GeF<sub>3</sub>-NH<sub>2</sub> + H2O reaction (aq, Ge–N cleavage, cluster model of oxidized Ge nitride surface), associative reaction in pure water with 3 more waters included explicitly by PBE0-D3(BJ)/SMD//B3LYP-D4 (remark: this method missed its lab check) → Gibbs free energy of TS4 (Ge–O bond formation) relative to the separated reactants at 25 °C -41.6 kJ mol⁻¹, ΔG for forming the fourth intermediate, an adduct, from the isolated reactants at 25 °C -74.1 kJ mol⁻¹, Gibbs energy of TS-5 relative to the free reactants, Ge-N breaks and H transfer, at 25 °C 1.7 kJ mol⁻¹, ΔG(separated reactants → product complex) at 25 °C -85.2 kJ mol⁻¹
scission of the Si-O bond of SiF-O by H<sub>3</sub>PO<sub>4</sub> in aqueous solution, at a corner of the Si<sub>6</sub>O<sub>9</sub> prism cluster (a model of SiO<sub>2</sub>), on the edge joining its two triangular faces, with H on all other corners, plus 3 explicit H2O, etchant conc. 1 M, proceeding associatively by LC-ωPBE-D3(BJ)/SMD//B3LYP-D4 (remark: this method missed its lab check; the vibrations don't confirm a saddle) → TS4 Gibbs energy ΔG referenced to the separate reactants at 25 °C (Si–O bond rupture) 65.0 kJ mol⁻¹
Si-O bond breaking by acid hydrolysis (H<sub>3</sub>O⁺, aqueous) in the Si(OH)F<sub>2</sub>-OSiH<sub>3</sub> cluster model of SiO<sub>2</sub>, plus 6 explicit H2O, etchant conc. 1 M, proceeding associatively by PBE0-D3(BJ)/SMD//B3LYP-D4 (remark: this method missed its lab check; in ωB97M-V/SMD it lies below a neighboring minimum, so is no barrier from that side; probably too high, as the hydronium must stay beside the bond) → TS4 Gibbs energy ΔG referenced to the separate reactants at 25 °C (Si–O bond rupture) 57.9 kJ mol⁻¹
the aqueous cleavage of the Si-O bond of Si(OH)F2-OSiH3 (a cluster model of SiO2) by HF, 1 further explicit water, etchant at 1 mol/L, associative path by ωB97M-V/SMD//B3LYP-D4 (remark: this method missed its lab check; a structure keeps a stray imaginary mode) → TS4 Gibbs energy ΔG referenced to the separate reactants at 25 °C (Si–O bond rupture) 27.6 kJ mol⁻¹
OH⁻ attack on a SiF<sub>3</sub>-N(CH<sub>3</sub>)<sub>2</sub> cluster representing SiCN with Si–N bond rupture in aqueous medium, plus 3 explicit H2O, etchant conc. 1 M, proceeding associatively by ωB97M-V/C-PCM//B3LYP-D4 (remark: this method missed its lab check; no saddle was found, so a constrained structure stands in for it) → TS4 Gibbs energy ΔG referenced to the separate reactants at 25 °C (Si–N bond rupture) -68.2 kJ mol⁻¹
the aqueous cleavage of the Si-O bond of SiF3-OHf(OH)3 (a cluster model of a silicate of Hf) by water, 3 further explicit waters, in pure water, associative path by PBE0-D3(BJ)/SMD//B3LYP-D4 (remark: this method missed its lab check; in ωB97M-V/SMD it lies below a neighboring minimum, so is no barrier from that side; includes the metal's uptake of water; the metal may hold too few waters; forms with a further bridge, which can be much lower, were left out) → free energy of the H-transfer transition state TS4 relative to the isolated reactants at 25 °C -12.7 kJ mol⁻¹